Computed values

| compound | space group | functional | CBM effective mass [m₀] |
|---|---|---|---|
| MgF2·2H2O | C2/m, No. 12 | r2SCAN+rVV10 | 0.52 |